{"formula": "alpha-Al₂O₃", "case": "yttrium substitutional on aluminum complexed with a fluorine substitutional on oxygen (YAl–FO), charge +1, atom: F with 3 Al at 1.93 to 2.20 Å and 1 Y at 2.39 Å, part of the defect", "xc": "HSE06 ΔSCF on r2SCAN geometries", "remark": "such values missed their lab check, which had only other elements", "F 1s core-level shift with respect to F_O in the +1 charge state [eV]": -0.21}
{"formula": "clean m-ZrO₂(-111)", "case": "F atom (bonded to Zr of the surface) of the adsorbed product of the step WF5* → WF4* + F* (earlier: WF6 dissociates at its bond to F), θ = 0.75 nm⁻²", "xc": "HSE06 ΔSCF on r2SCAN+rVV10 geometries", "remark": "not checked against measurements; the product may have lower forms", "F 1s XPS chemical shift referenced to the F atom bonded to W in the free WF₆ molecule [eV]": -4.80}
{"formula": "fluorinated bixbyite-type In₂O₃(111) with 3.4 F atoms/nm² in bridge sites", "case": "F atom (in F5Mo; bonded to Mo; one of 3 alike) of reacted MoF6 (split into F5MoO (with O from the slab, on In) and F (on In)), θ = 0.56 nm⁻²", "xc": "r2SCAN ΔSCF on r2SCAN+rVV10 geometries", "remark": "not checked against measurements; other products may be lower; less sure, as electrons probably drifted into a level that the hole pulls down", "F 1s XPS chemical shift referenced to the F atom bonded to Mo in the free MoF₆ molecule [eV]": -1.91, "final-state relaxation contribution to the F 1s chemical shift from fluorine bonded to molybdenum in the free MoF₆ molecule [eV]": -1.13}
{"formula": "TiN(111), with a full layer of NH in the places of the next N", "case": "F atom (in F3Ti; bonded to Ti; one of 3 alike) of the adsorbed product of the step N-H* + TiF4 → N-TiF3* + HF, coverage 1.08 per nm²", "xc": "PBEsol ΔSCF on r2SCAN+rVV10 geometries", "remark": "not checked against measurements; an idealized termination; the product may have lower forms", "F 1s binding energy shift relative to F bonded to Ti in gas-phase TiF₄ (work function of the adsorbate-free surface added) [eV]": -4.99}
{"formula": "TiO₂(101) (anatase, clean surface)", "case": "F atom (in C4F6; bonded to C, and to Ti of the surface; F-C 1.38 Å, F-surface Ti 2.46 Å) of reacted hexafluorobutadiene (rearranged), θ = 0.86 nm⁻²", "xc": "PBEsol ΔSCF on r2SCAN+rVV10 geometries", "remark": "not checked against measurements; other products may be lower", "F 1s BE shift from gas-phase C₄F₆ F bonded to C with a 1.31 Å F–C bond [eV]": -1.47}
{"formula": "bixbyite Y₂O₃", "case": "germanium substitutional on yttrium complexed with a fluorine substitutional on oxygen (GeY–FO), charge 0, on the Y site with 6 O at 2.28 Å, atom: F with 3 Y at 2.25 to 2.42 Å and 2 O at 2.75 to 2.78 Å, part of the defect", "xc": "PBEsol ΔSCF on r2SCAN geometries", "remark": "such values missed their lab check, which had only other elements", "F 1s core-level shift with respect to F_O in the +1 charge state [eV]": -0.96}
{"formula": "am-SiO₂ with a surface OH concentration of 4.1 per nm²", "case": "F atom (in a molecule with no bond to the surface; bonded to Si; accepting an H bond from O) of intact adsorbed SiMe3F, θ = 0.69 nm⁻²", "xc": "r2SCAN ΔSCF on r2SCAN+rVV10 geometries", "remark": "not checked against measurements; one small patch, and a learned potential made the glass; the surface is metastable, as it has a lower form", "core-level F 1s binding-energy shift (relative to F bonded to Si in gaseous SiMe3F) [eV]": -0.16, "initial-state part of the F 1s shift (relative to F bonded to Si in gaseous SiMe3F) [eV]": 0.82, "final-state (screening) part of the F 1s shift (relative to F bonded to Si in gaseous SiMe3F) [eV]": -0.98}
{"formula": "Si(111)–CH₃ (one Si–CH₃ bond on each surface Si)", "case": "F atom (bonded to Si of the surface) of reacted XeF2 (split into Xe (with no bond to the surface), CH3F (with CH3 from the slab, with no bond to the surface) and F (on Si)), θ = 0.87 nm⁻²", "xc": "PBEsol ΔSCF on r2SCAN+rVV10 geometries", "remark": "not checked against measurements; other products may be lower", "F 1s XPS chemical shift referenced to the F atom bonded to Xe in the free XeF₂ molecule [eV]": -2.05}
{"formula": "clean Co(0001)", "case": "F atom (in F4W; bonded to W; one of 2 alike) of the adsorbed product of the step WF5* → WF4* + F* (earlier: WF6 dissociates at its bond to F), θ = 1.19 nm⁻²", "xc": "PBEsol ΔSCF on r2SCAN+rVV10 geometries", "remark": "not checked against measurements; the product may have lower forms", "F 1s binding energy shift relative to F bonded to W in gas-phase WF₆ (work function of the adsorbate-free surface added) [eV]": -3.56}
{"formula": "bare InP (110) substrate", "case": "F atom (in F3S, which has no bond to the surface; bonded to S; F-S 1.58 Å; one of 2 alike) of reacted SF6 (split into F3S (with no bond to the surface), 2 × F (on In) and F (on P)), θ = 0.68 nm⁻²", "xc": "HSE06 ΔSCF on r2SCAN+rVV10 geometries", "remark": "not checked against measurements; other products may be lower; less sure, as electrons probably drifted into a level that the hole pulls down", "F 1s XPS chemical shift referenced to the F atom bonded to S in the free SF₆ molecule [eV]": -1.97}
{"formula": "HfO₂(-111) (monoclinic, hydroxylated, 2.3 terminal OH nm⁻² + 2.3 bridging OH nm⁻²)", "case": "F atom (bonded to C, and to Hf of the surface) of intact adsorbed CF2, θ = 0.76 nm⁻²", "xc": "HSE06 ΔSCF on r2SCAN+rVV10 geometries", "remark": "not checked against measurements; at best metastable, as a reacted form is lower; a bond of the surface opens", "F 1s XPS chemical shift referenced to the F atom bonded to C in the free CF₂ molecule [eV]": -4.60}
{"formula": "bare CoSi₂(111) slab whose topmost trilayer is Si–Co–Si", "case": "F atom (bonded to Mo; 3.0 Å above the adsorbate-free surface's top heavy atom) of intact adsorbed MoF6, θ = 0.91 nm⁻²", "xc": "PBEsol ΔSCF on r2SCAN+rVV10 geometries", "remark": "not checked against measurements; partly dissociated, with a bond stretched by over 18%; at best metastable, as a reacted form is lower", "F 1s binding energy shift relative to F bonded to Mo in gas-phase MoF₆ (work function of the adsorbate-free surface added) [eV]": -4.00}
{"formula": "CaF2", "sg": "Fm-3m", "case": "La on Ca's site next to a vacancy of Ca, charge -1, atom: F with 3 Ca at 2.24 to 2.25 Å, 2.6 Å from the defect", "xc": "HSE06 ΔSCF on r2SCAN geometries", "remark": "such values missed their lab check, which had only other elements", "F 1s core-level shift relative to the perfect crystal [eV]": -1.22}
{"formula": "bare MgO (100) substrate", "case": "F atom (in F5W; bonded to W, and to Mg of the surface; one of 3 alike) of the adsorbed product of the step WF6 → WF5* + F*, θ = 0.71 nm⁻²", "xc": "r2SCAN ΔSCF on r2SCAN+rVV10 geometries", "remark": "not checked against measurements; the product may have lower forms", "F 1s XPS chemical shift referenced to the F atom bonded to W in the free WF₆ molecule [eV]": -3.98, "initial-state term of ΔEB(F 1s) relative to F attached to W in WF₆ gas [eV]": -3.20, "final-state relaxation contribution to the F 1s chemical shift from fluorine bonded to tungsten in the free WF₆ molecule [eV]": -0.78}
{"formula": "bare GaN (10-10) substrate", "case": "F atom (bonded to W, and to Ga of the surface; F-W 2.17 Å, F-surface Ga 1.92 Å) of intact adsorbed WF6, θ = 1.01 nm⁻²", "xc": "r2SCAN ΔSCF on r2SCAN+rVV10 geometries", "remark": "not checked against measurements; partly dissociated, with a bond stretched by over 18%", "F 1s XPS chemical shift referenced to the F atom bonded to W in the free WF₆ molecule [eV]": -3.37, "initial-state term of ΔEB(F 1s) relative to F attached to W in WF₆ gas [eV]": -1.73, "final-state relaxation contribution to the F 1s chemical shift from fluorine bonded to tungsten in the free WF₆ molecule [eV]": -1.64}
{"formula": "zinc-blende ZnS(110) at 1 ML H₂S (one per top Zn), a third of it split into SH and H", "case": "F atom (in F5W; bonded to W; F-W 1.88 Å) of the adsorbed product of the step S-H* + WF6 → S-WF5* + HF, θ = 0.82 nm⁻²", "xc": "HSE06 ΔSCF on r2SCAN+rVV10 geometries", "remark": "not checked against measurements; the surface is metastable, as it has a lower form; the product may have lower forms; less sure, as electrons probably drifted into a level that the hole pulls down", "F 1s XPS chemical shift referenced to the F atom bonded to W in the free WF₆ molecule [eV]": -4.23}